Rh (Fm-3m), W migration by the vacancy mechanism, on Rh's site, paired with a vacancy of Rh / optB86b-vdW on r2SCAN geometries (remark: the same calculation in r2SCAN missed its lab check on differences between solutes) / Q with thermal equilibrium vacancies: 4.29 eV / E_a for diffusion at constant c_v: 2.24 eV
α-quartz SiO2, (As_Si–As_Si) defect complex, charge +1, spin 1/2, about C1 symmetry, nucleus: As with 4 O at 1.71 to 2.00 Å, part of the defect and with the most spin / DD-PBE0 on HSE06 geometries (remark: this charge is never the stable one; the isotropic part lacks core polarization) / isotropic part of the ⁷⁵As hyperfine interaction: 4479 MHz / axial component T of the As-75 hyperfine tensor (A∥ = a_iso + 2T): 102 MHz
the gas-phase dissociative electron attachment e⁻ + RuF2(CO)2 → RuF2(CO)⁻ + CO / PBE0-D3(BJ)//ωB97X-D3(BJ) (remark: not checked against measurements; a ground state's spin is unsure) / thermodynamic threshold energy at 0 K: -1.27 eV
a parallel bilayer of PtSe2 on HfSe2 sliding from AbC AbC to AbC BcA stacking, sites lettered from the bottom, anions in capitals, strained to a common lattice / optB86b-vdW (remark: not checked against measurements) / in-plane lattice parameter a: 3.719 angstrom / change in the electrostatic potential jump, upper minus lower vacuum: 41.6 mV / switchable 2D sheet polarization (half the size of the change in dipole per area normal to the plane): 0.184 pC/m
one Co atom on unsupported monolayer h-BN with one missing N atom, as adsorbed, bottom-side approach / r2SCAN+rVV10 / q_Bader(Co): -0.38 e / Hirshfeld spin moment of Co: 0.00 Bohr magnetons / net magnetic moment (spin): 0 Bohr magnetons / minimum Co–B separation: 1.84 angstrom
In-Ga-Zn oxide (amorphous, 4:1:1 metal atomic ratio), In atom (bonded to 6 O; 3.60 Å from the defect) at interstitial H (charge -1; as H on metal; nearest metals In at 1.7 Å, In at 2.1 Å, In at 3.1 Å, Ga at 3.2 Å and Ga at 3.4 Å) / HSE06 on r2SCAN geometries (remark: such values missed their lab check, which had only other elements; a learned potential made the glass; usually not the lowest form at this charge) / C_Q(¹¹⁵In): -150 MHz
F⁻-induced scission of the Ge-H bond of Ge(GeH3)2(OH)-H (a Ge model cluster) in water, 3 additional explicit water molecules, 1 M etchant, associative pathway, not the lowest path found / ωB97M-V/SMD//B3LYP-D4 (remark: this method missed its lab check; rough, as a constrained structure stands in for a saddle; ωB97M-V's barriers for Ge and SiGe are far above those from measured etch rates) / largest free energy barrier at 25 °C measured from the reactants or any preceding minimum: 151.4 kJ mol⁻¹
vacant oxygen site near the boundary between amorphous SiO2 and the (-201) face of β-phase Ga2O3, 1.4 Å from interface 1 in a-SiO2, coordinated by 2 Si / TASK (remark: one site in one model; shallow levels aren't counted) / stable charge with the Fermi level at the VBM of β-Ga2O3: 2 e / stable charge with the Fermi level at the CBM of β-Ga2O3: 0.00 e
hafnium zirconium oxide (HfZrO4) (Pc), Mn_Hf, ordered alloy, ground-state structure in each charge state / r²SCAN (remark: not checked against measurements) / trap level E_t − E_v (0/1-): 1.61 eV / rate of change with pressure of E_T − E_V for the (0/-1) level: 8 meV/GPa / ∂(E_CBM − ε(0/-1))/∂P: 5 meV/GPa
Si-Si scission by HF2⁻(aq) (Si model cluster: SiH2(OH)-SiF3), 3 additional explicit water molecules, 1 M etchant, associative pathway, not the lowest path found / ωB97M-V/C-PCM//B3LYP-D4 (remark: this method missed its lab check) / largest free energy barrier at 25 °C measured from the reactants or any preceding minimum: 25.4 kJ mol⁻¹
gaseous Nb(O)H2, name: dihydridooxoniobium / ωB97M-V//ωB97X-D3(BJ) / contribution of niobium 4d atomic orbitals to the molecular orbital that loses an electron on vertical ionization: 78 % / contribution of niobium 5s atomic orbitals to the molecular orbital that loses an electron on vertical ionization: 14 % / ionized-orbital character not attributable to occupied free-atom shells (vertical ionization): 5 % / root-mean-square orbital radius r_rms of the electron removed by vertical ionization: 1.4 angstrom
coplanar O_Se–V_Se defect pair in 2D 2H-WSe2 (free-standing monolayer) / r2SCAN+rVV10 / most stable charge state for E_F at midgap: 0.00 e